formula  symmetry  case  theory  remark  defect formation energy [eV]
AlAu  P4/nmm  neutral gold vacancy defect, Al-rich limit, 32-atom supercell  r2SCAN+SOC  doubtful: it includes the strain energy of another functional's geometry  0.57
Zn4SnGeO8  C2/m  neutral O vacancy (next to 1 Sn and 3 Zn), 28-atom cell, from the pure elements  DFT (PBEsol)  -  3.57
InZr₂ScN  P4/mmm  neutral oxygen in an interstitial position, 30-site supercell, all Δμ = 0 relative to the elemental phases  DFT-LDA  doubtful: it includes the strain energy of another functional's geometry  -4.70
Y5Ir2In4  Pbam  neutral In vacancy (13-fold site), 44-atom cell, from the pure elements  DFT (PBEsol)  -  2.30
Zn₆CdPbSe₈  P-42m  neutral zinc vacancy defect (site 2 of 3), 32-site supercell, all Δμ = 0 relative to the elemental phases  HSE06 hybrid DFT  doubtful: it includes the strain energy of another functional's geometry  2.20
MnPbNa₂Cl₆  R3  neutral chlorine self-interstitial, 30-site supercell, all Δμ = 0 relative to the elemental phases  HSE06 hybrid DFT  -  0.95
YMnGe  Pnma  neutral Mn vacancy, 24-atom cell, from the pure elements  PET-OMat-S (machine-learned potential)  -  0.65
Zn₂HgCdSe₄  P-42m  neutral selenium vacancy defect, 32-site supercell, all Δμ = 0 relative to the elemental phases  DFT-LDA  doubtful: it includes the strain energy of another functional's geometry  2.92
Zr3CN2  P-6m2  neutral C vacancy, 36-atom cell, from the pure elements  r2SCAN meta-GGA  -  1.14
K3TiTa2O9  P-3m1  neutral O vacancy (next to 1 Ta and 1 Ti), 30-atom cell, from the pure elements  SevenNet-l3i5 (machine-learned potential)  -  -0.11
Ti₃Ge  Pm-3n  neutral titanium-on-germanium antisite, Ge-rich limit, 32-atom supercell  OFR2  doubtful: it includes the strain energy of another functional's geometry  2.35
Sc₅SbTe₅  P-1  neutral tellurium vacancy defect (site 1 of 3), 33-site supercell, all Δμ = 0 relative to the elemental phases  DFT (PBEsol)  -  3.39
CuMoTiZr  F-43m  neutral copper-on-zirconium antisite, 32-site supercell, all Δμ = 0 relative to the elemental phases  r2SCAN+rVV10  -  1.37
Al₃Ga₂PAs₄  Imm2  neutral gallium vacancy defect (next to 4 As), 30-site supercell, all Δμ = 0 relative to the elemental phases  OFR2  doubtful: it includes the strain energy of another functional's geometry  3.97
Sr2RuAlO6  Fm-3m  neutral Al vacancy, 40-atom cell, from the pure elements  N12  not the ground state; doubtful: it includes the strain energy of another functional's geometry  8.78
Sc2Co3Pt  R-3m  neutral Sc vacancy, 24-atom cell, from the pure elements  DFT (PBEsol)  -  3.07
AuAgS₂  P2₁/c  neutral silver vacancy defect, 32-site supercell, all Δμ = 0 relative to the elemental phases  rev-vdW-DF2  doubtful: it includes the strain energy of another functional's geometry  0.98
Y₆As₃TeS₂  C2/m  neutral arsenic vacancy defect (site 1 of 2), 36-site supercell, all Δμ = 0 relative to the elemental phases  r2SCAN+SOC  doubtful: it includes the strain energy of another functional's geometry  4.28
HfVPd3Te10  P1  neutral Te vacancy (site 9 of 10), 30-atom cell, from the pure elements  DFT-LDA  doubtful: it includes the strain energy of another functional's geometry  1.70
GaPt₂Mg  P4/mmm  neutral platinum vacancy defect, 32-site supercell, all Δμ = 0 relative to the elemental phases  r2SCAN+SOC  doubtful: it includes the strain energy of another functional's geometry  1.71
InZn₂La₂  P4/mbm  neutral indium vacancy defect, 30-site supercell, all Δμ = 0 relative to the elemental phases  HSE06 hybrid DFT  doubtful: it includes the strain energy of another functional's geometry  2.31
Ru₆TiSc₅  Cmmm  neutral ruthenium vacancy defect (next to 6 Ru, 6 Sc and 2 Ti), 36-site supercell, all Δμ = 0 relative to the elemental phases  HSE06 hybrid DFT  doubtful: it includes the strain energy of another functional's geometry  1.99
Sc3Pd12Sb  P4/mmm  neutral Pd-on-Sc antisite (site 2 of 2), 32-atom cell, from the pure elements  r2SCAN meta-GGA  -  3.44
Co₃Cr  P4/mmm  neutral cobalt-on-chromium antisite, Co-rich limit, 32-atom supercell  DFT (PBEsol)  -  0.21
Ni₃PtCo₂  Amm2  neutral nickel vacancy defect (next to 4 Co, 6 Ni and 2 Pt), 36-site supercell, all Δμ = 0 relative to the elemental phases  PET-OMat-S (machine-learned potential)  -  1.27
Sc₂Te₃  C2/m  neutral scandium self-interstitial, Te-rich limit, 30-atom supercell  PET-MAD-S 1.6 (machine-learned potential)  -  2.23
Al₃Ga₄As₆Sb  Cm  neutral aluminum vacancy defect (site 1 of 3), 56-site supercell, all Δμ = 0 relative to the elemental phases  DFT (PBEsol)  doubtful  2.65
B₄PAs₂Sb  Pmm2  neutral arsenic vacancy defect (site 1 of 2), 32-site supercell, all Δμ = 0 relative to the elemental phases  vdW-DF-cx  doubtful: it includes the strain energy of another functional's geometry  5.60
Al₂GaInN₄  Pm  neutral nitrogen vacancy defect (site 3 of 8), 32-site supercell, all Δμ = 0 relative to the elemental phases  MACE-MPA-0 (machine-learned potential)  -  3.90
RhTi₂  Cmcm  neutral rhodium vacancy defect, Ti-rich limit, 36-atom supercell  DFT (PBEsol)  -  1.00
SnCrRbSe₄  Pm  neutral selenium vacancy defect (site 2 of 4), 28-site supercell, all Δμ = 0 relative to the elemental phases  r2SCAN+rVV10  doubtful: the cells may differ in a second way, such as a distortion that only some of them made, so their differences needn't come from the stated change  1.97
Pt₄Ti₄GeSi₃  R3m  neutral silicon vacancy defect (site 3 of 3), 36-site supercell, all Δμ = 0 relative to the elemental phases  r2SCAN meta-GGA  -  4.33